At the r2SCAN+rVV10 level, SiH<sub>2</sub>Cl<sub>2</sub>/m-ZrO<sub>2</sub>(001) (clean surface) (intact molecule, surface coverage 0.93 nm^-2) (remark: the surface is metastable, as it has a lower form; at best metastable, as a reacted form is lower in r2SCAN+rVV10; a bond of the surface opens) shows a net Bader charge on the adsorbate of 0.13 e and a vacuum level shift on adsorption of 0.07 eV.